{"formula": "SiGe7", "sg": "P-43m", "case": "+1% biaxial strain in the (110) plane", "xc": "Tersoff (force field)", "average volume per atom [A^3/atom]": 22.6}
{"formula": "AgInMo2O8", "sg": "I-4", "xc": "CHGNet 0.3.0 (machine-learned potential)", "remark": "without LO-TO splitting", "maximum zone-center phonon frequency (no LO-TO splitting) [cm-1]": 795}